Computed values

transition-state theory on RPBE//r²SCAN+rVV10 gives the etch step F2(g) → F (on a further Si) + F (on the site's neighbour Ge and a further Ge), with the surface's Ge-Ge parted (the first reaction of F2 near the Si-Ge back bond of (*Ge)2(*GeF)SiF) on Si0.5Ge0.5(100)-(2×1):F (one F per dimer atom) (at a site with one Si that starts bonded to F at 1.59, Ge at 2.38, Ge at 2.39 and Ge at 2.46 Å, 1.22 nm² cell) (remark: r2SCAN+rVV10 missed its lab check on barriers; another bond may react more easily; one random arrangement of the alloy) a log10 of the rate of crossing the barrier in s⁻¹ (from the gas at 1 Torr, per free site, 25 °C) of -3.2, a log10 of the rate of crossing the barrier in s⁻¹ (from the gas at 1 Torr, per free site, 250 °C) of -0.6 and a log10 of the rate of crossing the barrier in s⁻¹ (from the gas at 1 Torr, per free site, 600 °C) of 1.0.
r²SCAN+rVV10 predicts that the reaction Te(C2H5)2(g) → TeC2H5* + C2H5* (dissociative adsorption; TeC2H5 goes to the Sb atom and C2H5 to the Ga atom) at two bonded surface atoms (bare Ga and bare Sb) on clean GaSb(110) (1.58 nm² cell) (remark: this method missed its lab check on barriers) has an activation barrier (from the adsorbed state) of 1.65 eV, a transition-state energy (relative to the separated reactants) of 0.28 eV and a reverse barrier of 0.98 eV.